First-principles data

Compound	System	Functional	Remark	Result
amorphous In-Ga-Zn oxide (In:Ga:Zn = 5:1:6)	Zn atom (bonded to 4 O; 3.03 Å from the defect) at an O vacancy holding one H (charge -1; as H on metal; the missing O was bonded to 2 In and 2 Zn; nearest metals Zn at 1.8 Å, In at 1.9 Å, In at 1.9 Å, Zn at 2.5 Å and Zn at 3.1 Å)	HSE06 on r²SCAN geometries	such values missed their lab check; a learned potential made the glass; the structure isn't a minimum in HSE06; metals trap two of the electrons, and in HSE06 such forms are almost never as stable as charge +1	C_Q(⁶⁷Zn) -21.3 MHz
a-In–Ga–Zn–O with cation ratio In:Ga:Zn = 10:1:1	Zn atom (bonded to 4 O; 3.67 Å from the defect) at an O vacancy holding one H (charge +1; as H on metal; the missing O was bonded to 2 In and 1 Ga; nearest metals Ga at 2.0 Å, In at 2.3 Å, In at 2.7 Å, Zn at 3.7 Å and Ga at 3.8 Å)	r²SCAN	such values missed their lab check; a learned potential made the glass	C_Q(⁶⁷Zn) -25.4 MHz; EFG tensor asymmetry 0.55
a-In–Ga–Zn–O with cation ratio In:Ga:Zn = 1:3:6	Zn atom (bonded to 3 O; 3.03 Å from the defect) at an O vacancy holding two H (charge +2; as one H on metal and a hydroxyl; the missing O was bonded to 2 Ga and 1 Zn; nearest metals Ga at 1.8 Å, Ga at 1.9 Å, Zn at 2.6 Å, Zn at 3.2 Å and Ga at 3.4 Å)	r²SCAN	such values missed their lab check; a learned potential made the glass	C_Q(⁶⁷Zn) 53.0 MHz; EFG tensor asymmetry 0.33
amorphous Ga-Zn oxide (Ga:Zn = 1:5)	Zn atom (bonded to 4 O; 3.53 Å from the defect) at interstitial H (charge -1; as H on metal; nearest metals Zn at 1.6 Å, Zn at 1.7 Å, Zn at 2.4 Å, Zn at 2.4 Å and Zn at 3.0 Å)	HSE06 on r²SCAN geometries	such values missed their lab check; a learned potential made the glass; usually not the lowest form at this charge	C_Q(⁶⁷Zn) 12.9 MHz